A Se_Ga center in GaP (gallium phosphide) (12.5% Se doping) was studied in AM05 (remark: doubtful), where its net spin magnetisation per cell equals 0.001 Bohr magnetons and its largest local magnetic moment (spin contribution) equals 0.000 Bohr magnetons.

Within r²SCAN, a neutral Bi_Li center in LiRuBi2O6 (space group P21/c, #14) (40-atom supercell) (remark: not the ground state) is found to have a net spin magnetisation per cell of 10 Bohr magnetons and a largest local magnetic moment (spin contribution) of 1.610 Bohr magnetons.

A Pt_Ge center in D03 Fe3Ge (on 1 of 8 sublattice sites) was studied in r²SCAN (remark: doubtful), where its net spin magnetisation per cell equals 60.05 Bohr magnetons.

A neutral Pd vacancy in a sheet of PdSeO3 (40-atom cell) was studied in AM05 (remark: doubtful: the moment doesn't fit the electron count, so bands are partly filled on this k-mesh), where its net spin magnetisation per cell equals 1.147 Bohr magnetons and its largest local magnetic moment (spin contribution) equals 0.212 Bohr magnetons.

An In_Ge center in Ge2N2O (space group Cmc21, #36) (on 1 of 16 sublattice sites) was studied in GGA-PBEsol, where its net spin magnetisation per cell equals 1 Bohr magnetons and its largest local magnetic moment (spin contribution) equals 0.185 Bohr magnetons.

Within WC, a neutral Au-on-Te antisite defect in LiLa<sub>2</sub>AuO<sub>2</sub>Te<sub>2</sub> (space group P-4m2) (32-atom cell) (remark: doubtful: the run may have ended in a false, metastable or unconverged electronic or spin state) is found to have a net spin magnetisation per cell of 0.002 Bohr magnetons and a largest local magnetic moment (spin contribution) of 0.000 Bohr magnetons.

Ba substituting for K (site 1 of 2) in K2ScTlI6 (space group R3) (1 in 8) was studied in GGA-PBEsol, where its net spin magnetisation per cell equals 1 Bohr magnetons and its largest local magnetic moment (spin contribution) equals 0.208 Bohr magnetons.

A Sb_Te center (next to 1 Cd and 3 Zn) in MgCd2ZnTe4 (space group R3m, #160) (on 1 of 16 sublattice sites) was studied in vdW-DF2 (remark: doubtful: the moment doesn't fit the electron count, so bands are partly filled on this k-mesh), where its net spin magnetisation per cell equals 0.504 Bohr magnetons and its largest local magnetic moment (spin contribution) equals 0.062 Bohr magnetons.

Within HSE06, a neutral V_W center (site 2 of 3) in Ti2W3C2N3 (space group P3m1, #156) (40-atom supercell) (remark: doubtful) is found to have a net spin magnetisation per cell of 2.665 Bohr magnetons.

Within GGA-PBEsol, a neutral V_Rb center in RbCl2 (space group I4/mmm, #139) (30-atom supercell) is found to have a net spin magnetisation per cell of 1 Bohr magnetons and a largest local magnetic moment (spin contribution) of 0.125 Bohr magnetons.

A neutral P_Ga center (site 4 of 4) in In2Ga6P7As (space group Cm, #8) (32-atom supercell) was studied in GGA-PBEsol, where its net spin magnetisation per cell equals 0.099 Bohr magnetons and its largest local magnetic moment (spin contribution) equals 0.015 Bohr magnetons.

Within PBEsol+SOC, a N_O center (site 5 of 5) in MgZrTiO5 (space group Cmc21, #36) (10% N doping) is found to have a net spin magnetisation per cell of 0.999 Bohr magnetons, a largest local magnetic moment (spin contribution) of 0.528 Bohr magnetons and a maximum absolute local orbital moment of 0.001 Bohr magnetons.